Calculated properties

With transition-state theory on r2SCAN+rVV10, we obtain for the reaction O-H* + HfCp2Me2 → O-Hf(C5H5)2Me* + CH4 (HfCp2Me2 = bis(cyclopentadienyl)dimethylhafnium) at a full inhibitor layer of butanethiol (bound by BuSH + OH* → C4H9S* + H2O; 3.3 per nm²), less one molecule per cell, on amorphous HfO2 with 6.7×10¹⁴ OH/cm² (A = 1.19 nm², P = 10 Pa) (remark: not checked against measurements; one patch of a glass that a learned potential made; with estimated vibrations) an Arrhenius activation energy for desorption of the gaseous product at 250 °C of 0.02 eV, a log10 of the prefactor of desorption of the gaseous product in s⁻¹ at 250 °C of 12.9 and a common logarithm of k_des in s⁻¹ for the volatile product at 250 °C of 12.8.